Computed values

We ran DFT (r2SCAN) on Ti<sub>6</sub>Be<sub>23</sub> (Fm-3m) and found that its imaginary part of the dielectric constant due to interband transitions at 0.5 eV is 44, its imaginary part of the dielectric constant due to interband transitions at 0.75 eV is 38, its imaginary part of the dielectric constant due to interband transitions at 1 eV is 42, its imaginary part of the dielectric constant due to interband transitions at 1.25 eV is 38, its imaginary part of the dielectric constant due to interband transitions at 1.5 eV is 31 and its imaginary part of the dielectric constant due to interband transitions at 2 eV is 23. When K<sub>2</sub>AgTaSe<sub>4</sub> (Fddd) is calculated with r²SCAN+rVV10, the theoretical band gap E<sub>g</sub> is 2.28 eV.